crystal; space group; system; method; remark; highest-frequency Γ mode without LO–TO splitting [cm⁻¹]
Pb4MgSe4Te; Imm2; on the lattice of Hg4MgSe4Te; r2SCAN; without LO-TO splitting; 421
CuAg4In3; P-6m2; -; PBEsol; without LO-TO splitting; 205
alpha-boron; R-3m; at 7.5 GPa; PBEsol; without LO-TO splitting; 1224
Y2BiO2; I4/mmm; +1.2% biaxial strain in the (100) plane; HSE06; without LO-TO splitting; 538
vanadium monocarbide (VC); Cmcm; -; PBEsol; without LO-TO splitting; 612
ordered Cd0.5Zn0.5Te; Pmn21; -; PBEsol; without LO-TO splitting; 178
ordered In0.375Ga0.625P0.25As0.75; R3m; at 3 GPa; MACE-MPA-0 (machine-learned potential); without LO-TO splitting; 358
RbVF6; R-3m; -; PBEsol; without LO-TO splitting; 654
silver aluminum disulfide (AgAlS2); P-4m2; at 0.5 GPa; PBEsol; without LO-TO splitting; 460
Zn2SiO4; I-42m; -; AM05; without LO-TO splitting; 896
Hf4PtCu; P4/mmm; -; PBEsol; without LO-TO splitting; 174
LiInZrSe3; P21/m; -; r2SCAN; without LO-TO splitting; 424